First-principles data

Cu2IrZn [P4/mmm]; DFT-HSE06; enthalpy of formation -0.1 eV per atom